First-principles data

formula; space group; case; theory; remark; result
trigonal Al₂GaP₂As (11-20); P3m1; d_slab = 7.8 Å; LDA; -; E_vac − E_VBM 5.67 eV
rhombohedral ordered Ga₀.₂₅In₀.₇₅As (11-20); R3m; d_slab = 6.5 Å; PBE; -; surface energy 0.48 J/m2
α-Zr; P63/mmc; (11-20) surface, 8.0 Å film; PBEsol+SOC; -; average DOS within approximately ±0.4 eV of the Fermi level 1.454 states/eV per atom
orthorhombic IrPtGeSi (100); Pmn2₁; d_slab = 7.2 Å; r²SCAN; -; surface energy 1.79 J/m2
tetragonal Ni₂ZnGa (110); P4/mmm; d_slab = 4.0 Å; r²SCAN; -; average DOS within approximately ±0.2 eV of the Fermi level 0.644 states/eV per atom
rhombohedral PbCdSeTe; R3m; -; LDA; -; "cell length a 4.243 Å; c-axis length 20.67 Å; volumetric mass density 8.134 g/cm3; avg. NN distance rNN 2.919 Å; closest atom–atom distance 2.834 Å"
SnSiGe2; R3m; In substituting for Si, 1 in 7; LDA; doubtful; average DOS within approximately ±0.4 eV of the Fermi level 0.129 states/eV per atom
rutile germanium dioxide (100); -; d_slab = 4.5 Å; PBE; -; E_vac − E_VBM 8.58 eV
tetragonal TiMoC; I-4m2; -; PET-OMAD-S (machine-learned potential); -; atomic volume 12.6 Å^3/atom
WC-type molybdenum phosphide (11-20); -; d_slab = 11.3 Å; PBEsol; -; workfunction 4.66 eV
tetragonal Sc₂AlN₃ (110); I4/mmm; d_slab = 8.8 Å; PBE; -; "avg. NN distance rNN 2.077 Å; film thickness t from the outermost nuclear positions 6.615 Å; closest atom–atom distance 2.006 Å"
hP12-tungsten diboride; -; O dopant on a B site (O_B) (site 3 of 3), on 1 of 32 sublattice sites; r²SCAN; -; average DOS within approximately ±0.4 eV of the Fermi level 0.294 states/eV per atom
trigonal B₃N₂P; P3m1; O dopant on a N site (O_N) (site 1 of 2), dopant: O, 25%; GFN1-xTB (tight binding); -; average DOS within approximately ±0.4 eV of the Fermi level 0.082 states/eV per atom
rhombohedral NiFe (10-10); R-3m; d_slab = 5.7 Å; PBEsol; -; workfunction 4.68 eV
hexagonal CrMoN₂; P6₃/mmc; neutral Cr vacancy (V_Cr), 32-atom host supercell, chemical potentials taken from the elemental phases; revPBE; doubtful: it includes the strain energy of another functional's geometry; E_form -0.44 eV
monoclinic ordered Ge₂.₅Si₀.₅N₄; Pm; neutral Ge vacancy (V_Ge) (site 5 of 5), 28-atom simulation cell; PBEsol; -; "average outward breathing displacement of the defect's nearest neighbours 0.003 Å; displacement d_max of the most displaced host atom 0.184 Å"
ZrTe2; P-3m1; neutral Li interstitial, 27-atom cell, Te-rich; PBE+D3(BJ); -; E_form -1.52 eV
MgCd2S3; P63mc; -; PBE0@PBE; -; "calculated largest Eg near the Fermi energy 3.309 eV; calculated E_LUMO − E_HOMO 3.309 eV"
η2-AlCu (100); -; d_slab = 15.9 Å; revPBE; -; average DOS within approximately ±0.2 eV of the Fermi level 0.255 states/eV per atom
cubic ordered InSb₀.₂₅As₀.₇₅; P-43m; -; PBE; -; mixing energy relative to InAs and InSb in the F-43m structure 17.09 meV atom⁻¹
trigonal NbW₂C₂N; P3m1; neutral W vacancy (V_W) (next to 3 C and 3 N), 24-atom host supercell, chemical potentials taken from the elemental phases; LDA; -; E_form 5.67 eV
cubic Na₃SbO₄ (sodium orthoantimonate); P-43n; Ge dopant on a Sb site (Ge_Sb), on 1 of 4 sublattice sites; r2SCAN+rVV10; -; "total magnetic moment per cell 1 Bohr magnetons; highest spin magnetic moment among all atomic sites 0.196 Bohr magnetons"
trigonal Ag₅Pb₂O₆; P-31m; Sb dopant on a Pb site (Sb_Pb), on 1 of 4 sublattice sites; PBE; -; energy of substitution -1.86 eV
MgZn2O3; P3m1; (11-20) surface, 6.5 Å film; PBEsol; -; surface energy 1.15 J/m2